Crystal	Case	Functional	Remark	Result
grain-boundary diffusion of F in the Σ9 (114)[1-10] symmetric tilt boundary of bcc W	-	r²SCAN	this method missed its lab check	fluorine interstitial migration energy in the [1-10] direction 0.92 eV; fluorine interstitial migration energy in the [22-1] direction 3.88 eV
zircon-type hafnium silicate	Al(Si)-F(O) associate, charge +1, spin 1/2, about C1 symmetry, nucleus: Hf with 8 O at 2.05 to 2.29 Å, 2.2 Å from the atom with the most spin	r2SCAN on HSE06 geometries	-	Voronoi spin population of the atom -0.011 electrons
a-InGaZnO (In:Ga:Zn = 1:2:1)	metal with a share of the trapped electrons at interstitial H (charge -1; with two electrons trapped on metals)	LAK on r2SCAN geometries	such values missed their lab check; a learned potential made the glass; some sites may ionize in a larger cell; most sites include a lasting rearrangement of the glass; most sites are probably less stable than at charge +1	magnitude of the ⁷¹Ga quadrupole coupling constant C_Q, averaged over 17 sites where the metal is Ga 21.8 MHz; lowest absolute value of e²qQ/h (C_Q) for ⁷¹Ga among 17 such sites occupied by gallium 8.6 MHz; greatest absolute value of e²qQ/h (C_Q) for ⁷¹Ga among 17 such sites occupied by gallium 29.1 MHz; 1σ spread in the absolute ⁷¹Ga quadrupole coupling constant C_Q across 17 sites where the atom is Ga 6.6 MHz
grain boundary diffusion of F along the Σ7 (321)[-111] symmetric tilt boundary in fcc Ir	-	RPBE	the same calculation in r2SCAN missed its lab check	vacancy-mediated migration barrier of substitutional F on Ir sites along [-111], as an F–vacancy pair 1.85 eV; vacancy-mediated migration barrier of substitutional F on Ir sites along [1-45], as an F–vacancy pair 1.85 eV; fluorine interstitial migration energy in the [-111] direction 0.53 eV; fluorine interstitial migration energy in the [1-45] direction 1.36 eV